Computed values

At the rVV10 level, tetragonal Li2CoMn in #123 shows a lowest zone-center optical phonon frequency (negative if imaginary) of 132.9 1/cm.
According to WC, orthorhombic iron ditelluride has a lowest zone-center optical phonon frequency (negative if imaginary) of 120.8 1/cm.
At the PET-OMat-S (machine-learned potential) level, rhombohedral HfPbS3 in #167 shows a ΔE (vs. Pm-3m phase) of -138.3 meV per atom.
According to MACE-MPA-0 (machine-learned potential), tetragonal InHfSc in #129 has an atomic volume of 23.8 Å3/atom.
According to DFT-r2SCAN, trigonal FeOsBaO6 in #162 has a magnetic moment of 0.30 μ_B/atom.
According to DFT-PBEsol, cubic K3AsS4 (potassium thioarsenate) in #217 has a me* of 0.72 m_e.
According to SevenNet-l3i5 (machine-learned potential), CrFeAl in I4mm (remark: doubtful: it relaxed to a cell whose proportions differ from the given one's by over 8%) has a bulk modulus B0 of 175 GPa.
At the DFT-r2SCAN level, AlAsO4 in C2221 (on the lattice of GaAsO4) shows a calculated direct gap Eg,dir of 4.882 eV.
According to DFT-PBEsol, trigonal NiPt2Co3 in #156 has a calculated band gap of 0.00 eV.
At the rev-vdW-DF2 level, monoclinic Ti3ZrSe12 in #8 (under uniaxial strain of +0.5% in the [100] direction) shows an atomic volume of 21.9 Å3/atom.
At the MACE-MPA-0 (machine-learned potential) level, tetragonal ZnLaCa in #107 (under uniaxial strain of -0.8% in the [100] direction) shows an atomic volume of 30.9 Å3/atom.
At the PET-OMat-S (machine-learned potential) level, tetragonal K2SeCl4I2 in #139 shows an atomic volume of 34.1 Å3/atom.
At the DFT-PBEsol level, tetragonal IrHf2Si2 in #127 shows an enthalpy of formation of -1.05 eV atom⁻¹.
According to r²SCAN+rVV10, MnRe2O8 in P-3m1 (+1% biaxial strain in the (0001) plane) (remark: not the ground state) has a magnetic moment of 0.45 μ_B/atom.
According to DFT-r2SCAN, rhombohedral Zn5CdMgO7 in #160 has a calculated band gap of 0.85 eV.
According to rev-vdW-DF2, cubic CdPb2SeO6 in #225 (remark: doubtful: the gap is so narrow that the bands may be inverted) has a me* of 0.31 m_e.
According to rVV10, trigonal TiZr2S2Se4 in #156 (under biaxial strain of +2% in the (0001) plane, other dimensions fixed) (remark: doubtful: the gap is so narrow that the bands may be crossed or inverted) has a calculated band gap of 0.10 eV.
At the mBJ level, tetragonal Sn2CaSrO6 in #123 (keeping the BaCaSn2O6 lattice) shows a calculated band gap of 2.80 eV.
According to PET-MAD-S 1.6 (machine-learned potential), orthorhombic AlCd2 in #71 has a bulk modulus B0 of 67 GPa.
At the rev-vdW-DF2 level, monoclinic Hf2VSSe5 in #8 shows an average DOS within approximately ±0.2 eV of the Fermi level of 0.486 states/eV per atom, a spin polarization ratio near the Fermi energy of 78.98 % and a largest on-site spin moment of 1.157 μB.
At the DFT-r2SCAN level, NbWMo2 in Fm-3m (on the lattice of NbWCr2) shows an average nearest-neighbour interatomic distance of 2.637 Å and an average distance from the Mo site to its 8 nearest neighbors of 2.637 Å.
At the rigid-ion Morse (force field) level, Li2O in P42/mnm shows a c11 of 73.89 GPa, a c12 of 95.43 GPa, a c13 of 83.08 GPa, a c33 of 222.9 GPa and a c44 of 30.97 GPa.
At the DFT-PBEsol level, monoclinic FeCrSr4O6 in #12 (under uniaxial strain of -1.6% in the [001] direction) (remark: doubtful) shows an atomic volume of 14.0 Å3/atom.
According to r²SCAN+rVV10, hexagonal close-packed argon (P = 1 GPa) has an atomic volume of 30.1 Å3/atom.